Simulation summary

formula & space group & system & method & remark & result \\
\hline
Ca3Tm & P63/mmc & - & GGA-PBE & 4f moments left out & net magnetic moment μ 0.0 Bohr magnetons per atom \\
Zn$_{2}$PtY & Pmma, no. 51 & - & r²SCAN & - & net magnetic moment μ 0.0 Bohr magnetons per atom \\
dolomite-type MgSnB$_{2}$O$_{6}$ & - & - & r2SCAN+rVV10 & - & mass density 4.56 g/cm3; signed distance to the hull of all other phases (positive above) -30 meV per atom; cohesive energy 6.07 eV per atom \\
HgTlF$_{3}$ & Cmcm, no. 63 & no spin & r2SCAN+rVV10 & - & ΔH$_{f}$ -1.7 eV per atom \\
BiRbTe$_{2}$ & R$\bar{3}$m, no. 166 & - & GGA-PBE & - & atomic volume 40 Å³/atom \\
MnTiB & P$\bar{6}$2m, no. 189 & - & r²SCAN & - & atomic volume 11 Å³/atom \\
Hf5Sn2S12 & P-3m1 & no spin & GGA-PBE & - & theoretical E$_{g}$ 1.2 eV \\
LaOF & P4/nmm, no. 129 & - & r²SCAN & - & theoretical E$_{g}$ 2.8 eV \\
rhombohedral Ce$_2$MnFe$_3$ & R$\bar{3}$m, rhombohedral & - & r²SCAN & - & maximum local magnetic moment 3.19 μ_B; saturation magnetic polarisation J$_{s}$ 0.80 T; modulus of the electron spin polarization P(E$_{F}$) 75 % \\
simmonsite (AlLiNa$_{2}$F$_{6}$) & - & - & DD-RSH-CAM & - & theoretical E$_{g}$ 15.0 eV \\
La2NiGeO6 & R-3 & - & r2SCAN+U & - & maximum local magnetic moment 1.69 μ_B; saturation magnetic polarisation J$_{s}$ 0.00 T; energy gain of the FM state over the most stable alternative spin configuration -9.4 meV per magnetic atom \\
YFe & I41/amd & - & r²SCAN & - & atomic volume 22 Å³/atom \\
Li2SiSe3 & Cmc21 & - & GGA-PBE & - & theoretical E$_{g}$ 2.3 eV \\
Mn$_{2}$Cs$_{3}$F$_{6}$ & I4/mmm, no. 139 & - & r2SCAN+U & - & net magnetic moment μ 0.0 Bohr magnetons per atom \\
TaSCl$_{3}$ & C2/m, no. 12 & - & HSE & - & theoretical lowest direct bandgap 1.71 eV \\
Au$_{2}$EuF$_{8}$ & I422, no. 97 & - & r²SCAN & - & ΔH$_{f}$ -2.1 eV per atom \\